Calculated properties

RPBE gives Rh self-diffusion along a Σ5 (210)[001] symmetric tilt GB in face-centered cubic Rh (remark: the same calculation in r2SCAN missed its lab check) a diffusion barrier of the Rh vacancy along [001] of 0.86 eV, a diffusion barrier of the Rh vacancy along [1-20] of 1.16 eV, a Rh self-interstitial E$_{m}$ ∥ [001] of 0.72 eV and a Rh self-interstitial E$_{m}$ ∥ [1-20] of 1.03 eV.